Computed values

compound; space group; method; result
La2Sc5Zr3C2N8; Cm; r2SCAN; "density 5.63 g/cm³; states at Fermi level 0.12 per eV per atom"
(0 1 0)-oriented Nb2VS4 surface; Pnnm; r2SCAN; ionization potential 3.10 eV